Ni2SnTe2 in P6_3/mmc, No. 194; rev-vdW-DF2; volume: 20.7 Å³/atom
double perovskite LiLa2MoO6, neutral O vacancy (site 3 of 3), 40-atom simulation cell, with respect to the elemental phases; hybrid DFT (HSE06); formation energy: 4.97 eV
Si6CSn5 in C2; DFT (r2SCAN); mean distance from Sn to its 4 nearest neighbours: 2.603 Å
SrAuZnSi2 in I-4m2, neutral Au vacancy, 25-atom cell; HISS; density of states within about 0.4 eV of the Fermi level: 0.201 states/eV per atom